DFT results

Nb5Ni (space group Cmmm), pressurized to 20 GPa
functional: PET-MAD-S 1.6 (machine-learned potential)
softest optical mode frequency at q = 0 (negative if unstable): 126.7 1/cm

Ca3Cd2Sb4 (space group C2/m)
functional: DFT (PBEsol)
average DOS within approximately ±0.2 eV of the Fermi level: 0.222 states/eV per atom

YScGe2 (space group Pm)
functional: r2SCAN+SOC
average volume per atom: 21 Å3/atom

HgSiSe (space group Pmn2_1)
functional: r2SCAN meta-GGA
average volume per atom: 25 Å3/atom

AgAu5Sn2 (space group I4/mmm)
functional: DFT (PBEsol)
softest optical mode frequency at q = 0 (negative if unstable): 34.01 1/cm

Ti3LiAl2 (space group Cmmm)
functional: HSE12s
remark: without LO-TO splitting
highest-frequency Γ mode without LO–TO splitting: 429 1/cm

LaPtZn (space group P63/mmc)
functional: HSE12
computed electronic band gap: 0.0 eV

LiBeZrAu (space group F-43m)
functional: r2SCANh
computed minimum vertical band gap: 1.532 eV